Q: What does r²SCAN give for InAl5P2Bi3As (space group P1, No. 1)?
A: The effective mass of electrons is 0.07 m_e.